DFT results

extra O atom at an interstitial site near the amorphous ZrO2/amorphous Al2O3 interface, 2.7 Å into the amorphous Al2O3 from interface 1, bonded to 1 Al + 1 O at charge +2, bonded to 2 Al + 1 Zr at charge -2
functional: HSE06
remark: one site in one model; this method missed its lab check
a_iso (17O, atom with the most spin, q = +1): -59.3 MHz

Zn_Hf near the a-HfO2/a-In3GaZn2O8 interface, 5.4 Å into the amorphous HfO2 from interface 1, at a site bonded to 6 O
functional: HSE06
remark: one site in one model; this method missed its lab check
a_iso (17O, atom with the most spin, q = -1): -67.9 MHz